First-principles data

Calculations on LiBe5NOF12 (space group Cm) (element: N) with the Bethe-Salpeter equation for an X-ray absorption spectrum (on r²SCAN's bands) yield a BSE-calculated cross-section σ at the first peak of the nitrogen K-edge NEXAFS spectrum of 16.62 Mb.

Calculations on ZnN2O2F4 (space group C2/m) with the Bethe-Salpeter equation for an X-ray absorption spectrum (on r²SCAN's bands) yield a BSE-calculated cross-section σ at the first peak of the nitrogen K-edge NEXAFS spectrum of 16.55 Mb.

With the Bethe-Salpeter equation for an X-ray absorption spectrum (on r²SCAN's bands), we obtain for Al9O12(NO2)F2 (space group P-1) (element: N) a BSE-calculated cross-section σ at the first peak of the nitrogen K-edge NEXAFS spectrum of 7.55 Mb.

Calculations on GeN2S2O8F6 (space group C2/m) with the Bethe-Salpeter equation for an X-ray absorption spectrum (on r²SCAN's bands) yield a BSE-calculated cross-section σ at the first peak of the nitrogen K-edge NEXAFS spectrum of 15.5 Mb.

Calculations on NOF (space group Pnma) with the Bethe-Salpeter equation for an X-ray absorption spectrum (on r²SCAN's bands) yield a BSE-calculated cross-section σ at the first peak of the nitrogen K-edge NEXAFS spectrum of 9.79 Mb.